DFT results

Ba5SnBr4 (I4/m) by r2SCAN => bulk modulus 24 GPa